First-principles data

crystal, space group, functional, remark, formation energy [eV per atom]
CaAgAsO4, I-4, rMS-RPBEl, doubtful: it includes the strain energy of another functional's geometry, -1.46